Simulation summary

Q: What does hybrid DFT (HSE06) give for Pd substituting for Hf in monoclinic HfO2 (M_tot = 1 μ_B at q = -1, M_tot = 0 μ_B at q = -2, metastable state at q = -2) (remark: a lower electronic state was found; such energies were too low in their lab check)?
A: The vertical emission energy if radiative (electron capture at charge -1) is 1.28 eV and the vertical photoionization energy (electron release from charge -2) is 3.45 eV.